Simulation summary

Formula & Symmetry & System & Functional & Remark & Solution energy (without zero-point energy) [eV] & Solution energy (with zero-point energy from r2SCAN) [eV] \\
\hline
tantalum disilicide & P6_222, no. 180 & F bound to the Ta vacancy, F next to 2 Si, including the vacancy's formation, F taken from F2 gas, removed Ta referred to the pure element & r2SCAN+rVV10 on rescaled r2SCAN geometries & not checked against measurements & 1.90 & 1.92 \\